First-principles data

According to HISS, Mg3Cd2ZnS6 in P3m1 has a calculated band gap of 3.3 eV.
According to DFT (r2SCAN), Ag2Zn2In2TeSe5 in P1 has a calculated band gap of 0.4 eV.
According to optB88-vdW, NaAgAsCl6 in C2 has a calculated band gap of 0.0 eV.
At the DFT (LDA) level, SiTe2F5 in C2/m shows a calculated band gap of 0.0 eV.